Computed values

Calculations on Ru thermal ALD process Ru(EtCp)2/O₃ on Ru(0001) (doses: 10 Pa for 2 s then 100 Pa for 10 s, with 5 s purges) with a mean-field microkinetic model on r²SCAN+rVV10//rev-vdW-DF2 (worse than guessing on published processes) (remark: this model missed its lab check; the model has no sink for the precursor's carbon, so any that stays limits growth; no sign that the precursor is stable) yield a highest temperature of the ALD window (scanned from 50 to 400 °C) of 400 °C. With a mean-field microkinetic model on rev-vdW-DF2 (worse than guessing on published processes), we obtain for thermal atomic layer deposition of iridium on Ir(111) with Ir(MeCp)(cod) as precursor and N₂H₄ as co-reactant (doses: 10 Pa for 2 s then 100 Pa for 10 s, with 5 s purges, cod: 1,5-cyclooctadiene) (remark: this model missed its lab check; the model has no sink for the precursor's carbon, so any that stays limits growth; no sign that the precursor is stable; rests on which adsorbates are assumed to crowd each other; the precursor may go on decomposing, so the real window may end far lower; the film may be impure; near this end, the cycles swing, perhaps falsely, and their mean is taken) a highest temperature of the ALD window (scanned from 50 to 400 °C) of 400 °C. Calculations on thermal ALD of Rh on Rh(111) from Rh(acac)(cod), then N2O (doses: 10 Pa for 2 s then 100 Pa for 10 s, with 5 s purges, acac: acetylacetonate, cod: 1,5-cyclooctadiene) with a mean-field microkinetic model on optB88-vdW//rev-vdW-DF2 (worse than guessing on published processes) (remark: this model missed its lab check; the model has no sink for the precursor's carbon, so any that stays limits growth; no sign that the precursor is stable) yield a highest temperature of the ALD window (scanned from 50 to 400 °C) of 400 °C.